At the DFT-PBE level, dhcp Al (applied [1-100]–[11-20] shear of +2.25%) shows a lowest Γ-point phonon frequency excluding acoustic modes (imaginary reported as negative) of 79.46 1/cm.

At the SevenNet-0 (machine-learned potential) level, In5N2Sb3 [I-4m2, No. 119] (remark: doubtful: it relaxed to a cell whose proportions differ from the given one's by over 8%) shows an elastic tensor component C44 of 4.16 GPa, a ν (Hill average) of 0.468, a polycrystalline longitudinal sound velocity of 3.172 km/s, an isotropic aggregate V_S of 0.776 km/s and an elastic-constant Debye temperature T_D of 88.08 K.

At the LAK level, CoNiGeSi [Pmm2, No. 25] shows a formation energy from the elements of -0.02 eV atom⁻¹.

According to DFT-PBEsol, ScBi2FeO6 [R3, No. 146] ((0001) in-plane biaxial strain of +2%) (remark: doubtful) has an effective mass of electrons of 3.78 m_0.

At the MS2 level, ScInN2 [P4/mmm, No. 123] (under uniaxial strain of +1.5% in the [001] direction) shows an effective mass of electrons of 0.10 m_0.

According to DFT-PBE, InGaO3 [R32] (-2.25% biaxial strain in the (10-10) plane) has a calculated bandgap of 1.49 eV. Experiment gives unstrained InGaO3 (β-Ga2O3 type, C2/m) a band gap of 3.3 eV (approximate).

At the WC level, LaYAl2O6 [R32, No. 155] ((0001) in-plane biaxial strain of -1.5%) shows a calculated minimum direct energy gap of 4.526 eV.

At the PET-OMAD-S (machine-learned potential) level, wolframite-type ScNbO4 [P2/c, No. 13] ((001) in-plane biaxial strain of -2%) shows a strain energy of 8.702 meV per atom and an average in-plane normal stress (+ tensile, − compressive) of -6.183 GPa.